Computed values

antifluorite Mg2Ge (space group Fm-3m), at 1.5 GPa; DFT-LDA; calculated smallest direct gap 1.030 eV [expt.: Mg2Ge (fluorite, Fm-3m) at ambient pressure: smallest direct gap = 1.6 eV (Γ15 to Γ1 transition, from optical spectra)]
Al2AsSb (space group P-4m2), +0.75% biaxial strain in the (001) plane; DFT (PBEsol); calculated smallest direct gap 0.637 eV